| compound | space group | system | functional | remark | surface formation energy [J/m²] |
|---|---|---|---|---|---|
| ZrIr2In | I4/mmm | (100) surface, 8.6 Å film | PET-MAD-S 1.6 (machine-learned potential) | - | 1.98 |
| Au2Zn3 | P-3m1 | (0001) surface, 10.6 Å film | GGA-PBEsol | - | 1.07 |
| monoclinic VMg5O6 | #12 | (010) facet, 13.4 Å film | r²SCAN | doubtful: the run may have ended in a false, metastable or unconverged electronic or spin state | 2.35 |
| MAX-phase AlHf2C | - | (11-20) facet, 4.9 Å film | HSE12 | doubtful: it includes the strain energy of another functional's geometry | 2.59 |